According to HSE06, the As–vacancy complex (As_{Si}–V_{Si}) in 4H-carborundum (most stable configuration of each charge state) (remark: the spin is unsure; not checked against measurements) has a shift of the defect formation energy on -1.5% hydrostatic volume change, q = -1, Fermi level pinned at the valence band maximum of 101 meV, a shift of the defect formation energy on +1.5% hydrostatic volume change, q = -1, Fermi level pinned at the valence band maximum of -112 meV, a formation energy at -2% (001) biaxial strain relative to the unstrained crystal, charge state -1, Fermi level at the valence band maximum of 53 meV, a formation energy at +2% (001) biaxial strain relative to the unstrained crystal, charge state -1, Fermi level at the valence band maximum of -399 meV, a formation enthalpy change of the defect in charge state -1 with uniaxial loading along [100] to -1% strain, preferred orientation, Fermi energy at the valence-band edge of -40 meV and a formation enthalpy change of the defect in charge state -1 with uniaxial loading along [100] to +1% strain, preferred orientation, Fermi energy at the valence-band edge of -98 meV.